First-principles data

- Sr2CoO2ClI (I4mm): HSE06 (remark: doubtful: it includes the strain energy of another functional's geometry) enthalpy of formation -2.3 eV per atom
- TlVN2 (Fd-3m): r2SCAN compression modulus 120 GPa
- Mo2RuCo5 (Amm2): MACE-MPA-0 (machine-learned potential) average volume per atom 12 Å³/atom
- hafnium nickel silicide HfNi2Si2 (I4/mmm), uniaxially strained by +0.75% along [100]: PET-OMat-S (machine-learned potential) E_strained − E_unstrained 0.319 meV atom⁻¹, uniaxial normal stress (compression negative) 0.982 GPa